## a-HfO2 with 6.7 F/nm², reaction HfCp(NMe2)3 → Hf(C5H5)(NMe2)2* + NMe2* (HfCp(NMe2)3 = (cyclopentadienyl)tris(dimethylamido)hafnium), 1.19 nm² supercell, gas pressure 10 Pa
transition-state theory on r²SCAN+rVV10 results
remark: this method missed its lab check on sticking probabilities; a higher saddle may lie on the way; no saddle was found; one patch of a glass that a learned potential made; the product can fall back, so it assumes a further step that takes 1 s; the slab has a lower form
common logarithm of the net per-site reaction rate in s⁻¹ at 150 °C, competition from other reactions ignored: 4.1
common logarithm of the net per-site reaction rate in s⁻¹ at 250 °C, competition from other reactions ignored: 4.1
common logarithm of the net per-site reaction rate in s⁻¹ at 350 °C, competition from other reactions ignored: 2.2
common logarithm of the net per-site reaction rate in s⁻¹ at 450 °C, competition from other reactions ignored: -0.4